Simulation summary

Al substituting for Ga (site 2 of 3) in Y2RuNi3Ga4 [P-4m2] (1 in 16) was studied in SG4 (remark: doubtful: it includes the strain energy of another functional's geometry), where its substitution energy equals 0.04 eV.